Calculated properties

[GGA-PBEsol] ZrN (zirconium mononitride), slab model of the (10-10) surface, thickness ≈ 8 Å, W substituted for the outermost Zr: calculated band gap = 0.00 eV